With HSE06, we obtain for Fe migration by the interstitial mechanism in cubic Y2O3 [Ia-3] (path: the lowest for long-range travel, charge 0) (remark: a rival form or path lies close; the supercell may bias an open shell's anisotropy; not checked against measurements) a lowest slope of migration energy vs. tensile biaxial strain in the (001) plane among hop orientations of -78 meV/%, a highest slope of migration energy vs. tensile biaxial strain in the (001) plane among hop orientations of 35 meV/%, a minimum strain derivative of the migration barrier over orientations, uniaxial stress along [110] (tensile strain positive) of -60 meV/% and a largest (most positive) strain coefficient of the migration energy among orientations, under uniaxial tension along [110] of 56 meV/%.
Calculations on a rearranged OH-bearing amorphous SiO₂ surface at an adsorbed HF coverage of 4.1 nm⁻² (1.45 nm² surface cell) with r²SCAN+rVV10 (remark: a rebuilt layer, which a real surface needn't reach; one patch of a glass that a learned potential made) yield a vacuum-level shift ΔE_vac from the unmodified surface, with the slab-interior potential as reference of 0.36 eV.
With RPBE, we obtain for Si_Cu at the Al-terminated θ-CuAl₂(001)/Ta-terminated WC-type TaN(0001) coincidence interface (one solute atom per 1.08 nm², with TaN strained 0.1% and -3.7% to fit a 3:15 surface-cell match at 15° rotation) (remark: the same calculation in r2SCAN missed its lab check; an idealized interface, with no sites tried inside the TaN; the fracture surfaces are metastable; a lower, rearranged form isn't counted; may depend strongly on the coverage; the conductor would break within itself first) a Rice-Wang change in work of separation per solute atom, solute on the CuAl₂ fracture surface (negative if embrittling) of -0.30 eV.
Calculations on a C atom (bonded to 3 H and N; one of 6 alike) of intact adsorbed HfCp(NMe2)3 on bare Si₀.₅Ge₀.₅(100) slab with surface dimers buckled in a p(2 × 2) pattern (at a coverage of 0.82/nm²) with r²SCAN ΔSCF on r²SCAN+rVV10 geometries (remark: its lab check passed, but had no case like this; one random arrangement of the alloy; partly dissociated, with a bond stretched by over 18%; at best metastable, as a reacted form is lower) yield a BE(C 1s) relative to E_vac of the surface prior to adsorption (single-line experimental calibration) of 290.08 eV.
With r2SCAN, we obtain for a single interstitial Ti atom in a-Zr₄₁Si₁₁N₄₈ (relaxed from the largest voids, site-averaged) (remark: not checked against measurements; a learned potential made the glass; an estimate, as the glass settled further at some sites) a formation energy in the Ti-rich limit (bulk Ti reference) of -0.39 eV.
Calculations on an O atom (bonded to 2 In and 1 Ga; to 3 In and 1 Ga without the defect; 1.69 Å from the defect) at an O vacancy (charge +2; the missing O was bonded to 2 In and 1 Ga; nearest metals Ga at 2.1 Å, In at 2.5 Å, In at 2.7 Å, In at 3.1 Å and In at 3.2 Å) in amorphous In-Ga mixed oxide with a molar In-to-Ga ratio of 3:1 with r2SCAN (remark: not checked against measurements; a learned potential made the glass; without the cell's charged background, about 0.2 eV higher per unit of positive charge; with the core hole its sign may differ) yield an initial-state O 1s core-level binding energy shift relative to the O average in the defect-free film of 0.34 eV and an initial-state O 1s core-level shift (CLS) from the same atom's binding energy in the pristine structure of 0.37 eV.
With r²SCAN on HSE06 geometries, we obtain for Cr on Al's site in wurtzite AlN [P63mc] (charge 0, spin 3/2, about Cs symmetry, nucleus: N with 3 Al at 1.89 Å and 1 Cr at 1.97 Å, 1.97 Å from the atom with the most spin) (remark: in a test radical the isotropic part was over 25% off the all-electron value) an isotropic hyperfine parameter A_iso of ¹⁴N of -1.78 MHz and a nitrogen-14 anisotropic hyperfine parameter (A∥ − a)/2 of -0.79 MHz.
Calculations on a Ta atom (bonded to 1 O at 2.08 Å, 5 N at 2.23 to 2.39 Å and 1 Ta at 2.75 Å; 2.9 Å from the defect's centre; in the electrode's outer plane) at H on O's site (1.9 Å into the amorphous HfO2 from the electrode's outer plane) in a stack of TaN(001)/amorphous HfO₂/TaN(001) with an excess of 4.8 O atoms nm⁻² with LAK ΔSCF on r²SCAN geometries (remark: atoms' shifts narrowly missed their lab check; one small model of the interface; the stack has a lower, rebuilt form; includes a wider rearrangement of the stack; atoms move off their sites) yield a Ta 4f binding energy shift with respect to the same atom without the defect of -0.26 eV.
With PW6B95-D3(BJ)//ωB97X-D3(BJ), we obtain for the product complex for the gas-phase abstraction reaction In(CH₃)₃ + O → In(CH₂)(CH₃)₂ + OH (on the triplet surface) (remark: not checked against measurements) an enthalpy relative to the separated reactants at 298 K of -140.5 kJ/mol.
With HSE06, we obtain for the P-vacancy pair (P(C)–v(C)) in 4H-carborundum (C_k–C_k site pair, M(q = +3) = 0 μ_B, M(q = +2) = 1 μ_B) (remark: the pair isn't bound at some charges; such energies were too low in their lab check) a photon energy of vertical emission on electron capture at charge +3, if radiative of 1.67 eV, an E_abs for electron photoemission to the conduction band from q = +2 (vertical) of 2.82 eV, a vertical luminescence energy for valence-band hole capture, initial defect charge +2 of 0.32 eV and a vertical optical transition energy for hole ionization at q = +3 of 1.47 eV.
With r2SCAN, we obtain for a Ti atom occupying a Si lattice site (Ti(Si)) in disilicon dinitride oxide [Cmc2₁, no. 36] (total spin moment of 2 μB in the -2 charge state and 1 μB in the -3 charge state, with a metastable structure in the -2 charge state) (remark: one charge is never the lowest (negative U); a lower electronic state was found; such values missed their lab check) a luminescence band width at 0 K for capture of an electron by the defect with charge -2 of 0.68 eV and a luminescence band width at 0 K for capture of a hole by the defect with charge -3 of 0.59 eV.
With HSE06 on r²SCAN geometries, we obtain for an O atom (bonded to 2 Ga and 1 Zn; 3.51 Å from the defect) at an O vacancy (charge 0; the missing O was bonded to 3 Ga and 1 Zn; nearest metals Ga at 1.6 Å, Ga at 1.7 Å, Ga at 2.1 Å, Zn at 2.4 Å and Ga at 3.1 Å) in amorphous Ga-Zn mixed oxide with a molar Ga-to-Zn ratio of 1:2 (remark: such values missed their lab check; a learned potential made the glass) a ¹⁷O C_Q of 5.77 MHz.